First-principles data

NiPd2Pt (space group P4/mmm) by DFT-r2SCAN -> ε_2 at 0.5 eV excluding the intraband (Drude) term 130, ε_2 at 0.75 eV excluding the intraband (Drude) term 65, ε_2 at 1 eV excluding the intraband (Drude) term 46, ε_2 at 1.25 eV excluding the intraband (Drude) term 35, ε_2 at 1.5 eV excluding the intraband (Drude) term 29, ε_2 at 2 eV excluding the intraband (Drude) term 17
Ba2ZnGa7 (space group P-4m2, tetragonal) by DFT-r2SCAN -> ε_2 at 3 eV excluding the intraband (Drude) term 18, ε_2 at 5 eV excluding the intraband (Drude) term 5.7
Pd2Sb (space group Cmc2_1, orthorhombic) by DFT-r2SCAN -> ε_2 at 0.5 eV excluding the intraband (Drude) term 64, ε_2 at 0.75 eV excluding the intraband (Drude) term 58, ε_2 at 1 eV excluding the intraband (Drude) term 46, ε_2 at 1.25 eV excluding the intraband (Drude) term 40, ε_2 at 1.5 eV excluding the intraband (Drude) term 30, ε_2 at 2 eV excluding the intraband (Drude) term 18
ordered Sc2AsSe0.5S0.5 (space group P2/m, monoclinic) by DFT-r2SCAN -> ε_2 at 3 eV excluding the intraband (Drude) term 7.7, ε_2 at 5 eV excluding the intraband (Drude) term 8.5